Relaxed structures from a DFT study of these cases:
- a regular Si-Si bond with added N near the interface of Si4O5N2 on Si(001)
- a regular Si-Si bond near the interface of Si4O5N2 on Si(001)

They can include metastable forms and reference structures, such as a clean host or a free molecule. Learned potentials proposed many of the starting structures, and made any amorphous part.

A periodic cell (H6N23O54Si154, net moment 1 μB), relaxed in HSE06:
237
Lattice="11.5491 0 0 0 11.5491 0 -0.5436 -0.5228 28.8671" pbc="T T T"
O 10.918 7.286 0.149
O 3.306 11.324 0.34
O 0.396 11.356 0.323
Si 10.304 11.419 0.514
Si 9.305 3.837 0.578
O 5.162 6.035 0.613
Si 4.946 11.249 0.632
Si 2.206 3.57 0.656
Si 4.579 7.54 0.677
Si 5.195 3.299 0.828
Si 9.478 7.445 0.989
Si 2.278 7.59 1.033
Si 1.849 11.357 1.132
Si 9.569 1.79 1.825
O 5.55 8.077 1.868
Si 1.799 5.529 2.033
Si 9.558 9.575 1.963
Si 5.485 1.465 2.132
Si 5.473 5.243 2.052
Si 1.847 1.836 2.235
Si 9.379 5.52 2.228
Si 5.532 9.669 2.303
Si 1.821 9.429 2.39
Si 7.584 1.726 3.264
Si 11.361 1.866 3.416
Si 7.395 5.611 3.423
Si 11.404 5.563 3.428
Si 7.622 9.657 3.392
Si 3.649 5.569 3.513
Si 11.339 9.459 3.52
Si 3.703 1.731 3.634
Si 3.688 9.575 3.752
Si 7.499 3.655 4.734
Si 7.5 7.617 4.707
Si 7.585 -0.059 4.819
Si 11.357 7.501 4.813
Si 11.365 11.455 4.784
Si 3.7 3.694 4.916
Si 11.381 3.711 4.86
Si 3.698 7.52 4.879
Si 3.643 -0.09 5.059
Si 9.408 7.537 6.134
Si 5.662 -0.113 6.223
Si 9.479 -0.096 6.192
Si 1.747 3.693 6.235
Si 5.645 3.683 6.212
Si 9.416 3.71 6.158
Si 1.734 7.54 6.187
Si 5.641 7.562 6.184
Si 1.667 -0.104 6.256
Si 9.419 5.637 7.538
Si 1.709 9.481 7.532
Si 5.618 9.488 7.548
Si 9.447 9.484 7.502
Si 1.722 1.794 7.61
Si 5.625 1.783 7.588
Si 9.456 1.808 7.565
Si 1.744 5.636 7.578
Si 5.647 5.634 7.55
Si 3.678 1.769 8.914
Si 7.537 1.785 8.931
Si 3.698 5.643 8.914
Si 7.533 5.639 8.944
Si 11.353 5.642 8.924
Si 3.649 9.503 8.864
Si 7.542 9.493 8.899
Si 11.357 9.495 8.897
Si 11.363 1.796 8.954
Si 3.658 -0.155 10.267
Si -0.178 -0.147 10.296
Si 7.524 -0.142 10.281
Si -0.176 3.71 10.295
Si 3.683 3.69 10.26
Si 7.524 3.7 10.28
Si -0.174 7.599 10.268
Si 3.659 7.606 10.251
Si 7.532 7.586 10.276
Si 5.576 -0.145 11.623
Si 9.44 -0.13 11.646
Si 1.769 3.674 11.637
Si 5.596 3.7 11.629
Si 9.441 3.665 11.625
Si 9.462 7.615 11.623
Si 5.582 7.668 11.605
Si 1.761 -0.154 11.666
Si 1.746 7.575 11.651
Si 9.5 5.633 12.86
Si 5.527 5.707 12.855
Si 1.745 1.763 13.047
Si 5.575 1.756 12.99
Si 9.437 1.767 13.04
Si 1.755 5.605 12.965
Si 9.412 9.526 13.031
Si 1.797 9.487 13.06
Si 5.627 9.552 13.075
Si 7.517 5.792 14.036
Si -0.188 5.454 14.289
Si 3.678 5.688 14.328
Si -0.195 9.473 14.333
Si -0.192 1.698 14.421
Si 7.479 1.727 14.371
Si 3.689 1.795 14.403
Si 3.731 9.511 14.478
Si 7.545 9.646 14.506
Si 7.335 3.867 15.264
Si -0.206 7.448 15.466
Si 7.502 7.564 15.578
Si 3.667 3.771 15.701
Si -0.198 -0.238 15.8
Si 3.722 -0.089 15.82
Si -0.266 3.584 15.822
Si 3.758 7.547 15.814
Si 7.611 0.001 16.062
Si 9.064 3.859 16.736
Si 5.639 4.452 16.785
Si 9.453 7.101 16.77
H 1.656 1.629 16.943
Si 5.761 6.813 16.947
Si 1.64 7.277 16.882
Si 1.725 0.141 17.037
Si 1.77 4.108 17.091
Si 5.562 -0.024 17.32
N 9.253 5.439 17.38
N 1.712 5.723 17.388
Si 9.68 -0.038 17.483
O 8.296 2.759 17.759
O 1.347 8.344 18.089
O 5.343 10.125 18.207
O 6.047 3.955 18.327
N 5.641 1.354 18.44
N 9.756 7.624 18.411
O 9.471 10.219 18.44
O 2.094 3.345 18.498
O 6.275 6.993 18.497
O 10.248 1.1 18.554
Si 6.899 2.6 18.6
Si 9.652 5.994 18.928
Si 1.835 -0.032 19.401
Si 9.388 8.935 19.419
O 11.04 5.366 19.45
N 3.557 -0.088 19.616
Si 1.778 8.476 19.64
O 3.403 8.688 19.593
Si 4.418 9.954 19.558
Si 4.543 1.324 19.817
Si 7.12 7.079 19.883
N 1.028 1.451 20.034
N 7.8 8.673 20.013
Si 10.853 1.305 20.069
O 7.413 2.316 20.098
Si 1.937 2.976 20.056
N 8.45 5.928 20.116
N 1.192 10.052 20.134
O 1.294 7.122 20.483
N 3.484 2.494 20.642
Si 0.429 5.706 20.724
O 10.381 9.034 20.748
O 7.574 -0.299 20.819
O 5.418 9.722 20.805
O 10.55 -0.01 20.947
O 10.147 2.498 20.911
O 1.343 4.319 20.863
H 6.118 6.867 20.93
Si 7.018 9.752 21.07
Si 7.064 1.189 21.232
Si -0.125 10.214 21.217
N 5.39 1.153 21.351
Si 9.023 5.661 21.714
N 10.77 5.897 21.994
H 2.974 0.443 22.128
Si 3.907 1.571 22.108
O 8.654 4.173 22.222
Si 9.259 2.682 22.275
O 7.994 1.675 22.457
O 8.102 6.705 22.546
O 7.311 9.272 22.601
O 0.491 10.385 22.716
Si 7.228 7.819 23.311
O 5.641 7.434 23.37
O 10.168 2.439 23.579
O 3.967 2.027 23.67
H 1.311 4.797 23.699
Si 10.971 6.181 23.69
O 10.81 7.762 24.06
Si 0.998 10.898 24.192
H 7.081 4.387 24.325
N 0.859 5.471 24.3
O 3.234 8.086 24.35
O 2.503 -0.057 24.39
O 9.655 5.56 24.43
O 0.054 0.562 24.669
Si 4.715 7.511 24.694
Si 3.586 1.031 24.936
N 7.832 7.752 24.914
Si 10.476 1.668 24.96
N 0.887 9.484 25.144
N 7.123 4.954 25.159
Si 8.394 6.094 25.299
Si 10.913 8.754 25.344
O 4.907 0.246 25.439
O 4.62 6.024 25.37
O 9.792 9.909 25.455
O 9.2 0.913 25.611
Si 2.203 8.495 25.556
N 5.381 8.613 25.835
O 10.976 2.782 26.002
Si 1.35 5.545 25.954
Si 7.062 8.828 26.037
N 7.273 10.549 26.041
O 3.05 1.952 26.151
Si 5.751 5.143 26.162
O 1.818 7.068 26.219
Si 8.902 11.011 26.259
O 2.481 4.466 26.377
Si 5.928 -0.091 26.668
O 10.895 7.903 26.71
O 2.966 9.362 26.672
N 5.109 3.678 26.796
N 8.881 6.156 26.924
Si 3.413 3.298 27.013
N 0.01 5.25 27
Si 4.46 9.092 27.189
O 6.47 1.293 27.311
Si -0.395 3.619 27.36
O 6.311 6.024 27.416
Si 10.466 6.506 27.414
O 7.465 8.373 27.548
Si 6.08 2.753 27.931
Si 7.643 6.789 27.933
N 5.102 10.53 27.897
O 9.229 11.015 27.851
O 0.726 2.843 28.211
O 4.387 7.893 28.249
O 9.902 3.613 28.349
O 7.443 3.419 28.484
H 1.219 7.302 28.542
N 3.196 3.01 28.73
